Bi2 Ca2 Cs1 Rb1 (No. 99) was studied in BLYP, where its volume equals 47.5 Å³/atom. Within SevenNet-l3i5 (machine-learned potential), Al4 Ga1 In1 N3 P3 (No. 8) (uniaxial strain ∥ [100]: +3%, transverse dimensions constant) is found to have a lowest optical phonon at the zone centre (negative if imaginary) of 75.55 cm⁻¹.